Computed values

silver zinc gallium sulfide AgZn2GaS4 (No. 121), (1 0 0) face, 11.0 Å thick film | hybrid DFT (HSE06) | surface energy: 0.69 J/m2
Y2Cr2CSi2 (No. 12), (1 0 0) face, 4.3 Å thick film | DFT (r2SCAN) | surface energy: 1.98 J/m2